DFT results

DFT-r2SCAN run on Ti5TaC6 in C2/m finished: bare Drude plasma energy = 4.76 eV, minimum unscreened plasma energy over polarizations = 4.70 eV, lowest plasmon excitation energy = 11.57 eV, αs (opaque sample) = 52 %, VLT (10 nm film) = 26 %, energy width ΔE of the hyperbolic window = 0.00 eV
DFT-r2SCAN run on Sc4Ni5Zn in P4/mmm, #123 finished: bare Drude plasma energy = 5.23 eV, minimum unscreened plasma energy over polarizations = 4.37 eV, lowest plasmon excitation energy = 13.12 eV, quasi-static Q_LSPR (−ε1/ε2) at 633 nm = 0.14, αs (opaque sample) = 41 %, VLT (10 nm film) = 41 %
DFT-r2SCAN run on ScCu in Pnma finished: bare Drude plasma energy = 3.24 eV, minimum unscreened plasma energy over polarizations = 2.36 eV, lowest plasmon excitation energy = 12.83 eV, quasi-static Q_LSPR (−ε1/ε2) at 633 nm = 0.36, αs (opaque sample) = 41 %, VLT (10 nm film) = 37 %
DFT-r2SCAN run on TiPd2Au2 in P2_1/m, #11 finished: bare Drude plasma energy = 3.28 eV, minimum unscreened plasma energy over polarizations = 2.79 eV, lowest plasmon excitation energy = 23.12 eV, αs (opaque sample) = 41 %, VLT (10 nm film) = 13 %, energy width ΔE of the hyperbolic window = 0.00 eV
DFT-r2SCAN run on Ca2Ir2B in Immm, #71 finished: bare Drude plasma energy = 3.58 eV, minimum unscreened plasma energy over polarizations = 2.36 eV, lowest plasmon excitation energy = 11.82 eV, αs (opaque sample) = 54 %, VLT (10 nm film) = 33 %, energy width ΔE of the hyperbolic window = 0.00 eV
DFT-r2SCAN run on Cu2AuZnAl in P2_1/m, #11 finished: bare Drude plasma energy = 6.90 eV, minimum unscreened plasma energy over polarizations = 6.75 eV, lowest plasmon excitation energy = 12.66 eV, quasi-static Q_LSPR (−ε1/ε2) at 633 nm = 1.5, αs (opaque sample) = 23 %, VLT (10 nm film) = 36 %
DFT-r2SCAN run on Ti2NbTe in P4/mmm finished: bare Drude plasma energy = 3.69 eV, minimum unscreened plasma energy over polarizations = 2.96 eV, lowest plasmon excitation energy = 19.42 eV, αs (opaque sample) = 43 %, VLT (10 nm film) = 22 %, energy width ΔE of the hyperbolic window = 0.00 eV
DFT-r2SCAN run on Sc3Ir2Ga3 in P-62m, #189 finished: bare Drude plasma energy = 4.16 eV, minimum unscreened plasma energy over polarizations = 3.53 eV, lowest plasmon excitation energy = 14.66 eV, quasi-static Q_LSPR (−ε1/ε2) at 633 nm = 0.48, αs (opaque sample) = 33 %, VLT (10 nm film) = 28 %
DFT-r2SCAN run on Hf2Ru5InB2 in P4/mbm finished: bare Drude plasma energy = 3.43 eV, minimum unscreened plasma energy over polarizations = 2.67 eV, lowest plasmon excitation energy = 14.35 eV, αs (opaque sample) = 49 %, VLT (10 nm film) = 24 %, energy width ΔE of the hyperbolic window = 0.00 eV
DFT-r2SCAN run on Zr2Pd2In in P4/mbm, #127 finished: bare Drude plasma energy = 3.65 eV, minimum unscreened plasma energy over polarizations = 2.53 eV, lowest plasmon excitation energy = 13.47 eV, αs (opaque sample) = 43 %, VLT (10 nm film) = 19 %, energy width ΔE of the hyperbolic window = 0.00 eV
DFT-r2SCAN run on Ba2PdZn4Ge3 in P-4m2 finished: bare Drude plasma energy = 3.48 eV, minimum unscreened plasma energy over polarizations = 1.69 eV, lowest plasmon excitation energy = 11.93 eV, αs (opaque sample) = 47 %, VLT (10 nm film) = 20 %, energy width ΔE of the hyperbolic window = 0.05 eV
DFT-r2SCAN run on Ni5Cu6Zn in Cmmm, #65 finished: bare Drude plasma energy = 4.71 eV, minimum unscreened plasma energy over polarizations = 4.58 eV, lowest plasmon excitation energy = 13.27 eV, quasi-static Q_LSPR (−ε1/ε2) at 633 nm = 0.54, αs (opaque sample) = 33 %, VLT (10 nm film) = 27 %